LiMnOF₃ (P2₁) was studied in r2SCAN, where its total magnetic moment per atom equals 0.50 μB per atom. Within r2SCAN, MgCoIr₃O₈ (P6₃mc) is found to have a total magnetic moment per atom of 0.15 μB per atom. WV₃O₈ (Pmmm) (shear strain of +6.75% between the [010] and [001] directions) was studied in rSCAN, where its total magnetic moment per atom equals 0.35 μB per atom. Within PBE, Hf₂Co₃Al (P6₃/mmc) is found to have a total magnetic moment per atom of 0.00 μB per atom.